DFT results

r²SCAN run on Sc2ZrAlO (P4/mmm, No. 123) finished: density of states at the Fermi energy = 0.60 per eV per atom
r²SCAN run on HfMn4Al8 (I4/mmm, No. 139) finished: density of states at the Fermi energy = 0.46 per eV per atom
r²SCAN run on Mn5Ge3B (P6_3/mcm, No. 193) finished: density of states at the Fermi energy = 0.34 per eV per atom
r²SCAN run on La3CoAg2 (Cmmm, No. 65) finished: density of states at the Fermi energy = 0.72 per eV per atom
r²SCAN run on Gd2FeCoSi2 (P-4m2, No. 115) finished: density of states at the Fermi energy = 0.69 per eV per atom
r²SCAN run on Sc2RhPt (P4/mmm, No. 123) finished: density of states at the Fermi energy = 0.48 per eV per atom
r²SCAN run on Y3Pd2 (P4/mbm, No. 127) finished: density of states at the Fermi energy = 0.68 per eV per atom
r²SCAN run on Pt3Zn3Ga (R-3m) finished: density of states at the Fermi energy = 0.26 per eV per atom
r²SCAN run on VCoRuRh (Pmmm, No. 47) finished: density of states at the Fermi energy = 0.76 per eV per atom
r²SCAN run on Mn2Co (Imma, No. 74) finished: density of states at the Fermi energy = 0.49 per eV per atom
r²SCAN run on MgPd2Au5 (Pbam, No. 55) finished: density of states at the Fermi energy = 0.22 per eV per atom
r²SCAN run on HfTiCu2Sn4 (P4mm, No. 99) finished: density of states at the Fermi energy = 0.56 per eV per atom
r²SCAN run on Ni3RhAl4 (P4/mmm, No. 123) finished: density of states at the Fermi energy = 0.33 per eV per atom
r²SCAN run on Yb2Mn12P7 (P-6) finished: density of states at the Fermi energy = 0.54 per eV per atom
r²SCAN run on Y3Mg3RhAu2 (P-62m) finished: density of states at the Fermi energy = 0.95 per eV per atom
r²SCAN run on SrMg3Ga2 (Immm, No. 71) finished: density of states at the Fermi energy = 0.31 per eV per atom
r²SCAN run on CaAu5In2 (Immm, No. 71) finished: density of states at the Fermi energy = 0.31 per eV per atom
r²SCAN run on Ni4AgIn (F-43m) finished: density of states at the Fermi energy = 0.82 per eV per atom
r2SCAN+U run on Ni3(P2O7)2 (P2_1/c, No. 14) finished: density of states at the Fermi energy = 0.057 per eV per atom
r²SCAN run on Mn3Sn (Fm-3m) finished: density of states at the Fermi energy = 0.75 per eV per atom
r2SCAN+rVV10 run on Y6RhAs2 (P-62m, No. 189) finished: density of states at the Fermi energy = 0.40 per eV per atom
r²SCAN run on Y6Rh2Al (Immm) finished: density of states at the Fermi energy = 0.73 per eV per atom
r²SCAN run on Rh5PtZn6 (Cmmm, No. 65) finished: density of states at the Fermi energy = 0.40 per eV per atom
r²SCAN run on La6IrIn2 (P-62m, No. 189) finished: density of states at the Fermi energy = 1.09 per eV per atom